Simulation summary

r2SCAN+rVV10 gives a surface O atom (bonded to 3 Hf; 1.7 Å below the surface's top heavy atom; one of 4 alike) of HfO2(001) (monoclinic, clean surface) (remark: the surface is metastable, as it has a lower form) a distance from O to its nearest bonded Hf neighbour of 1.95 angstrom and a largest bonded O–Hf distance of 2.19 angstrom.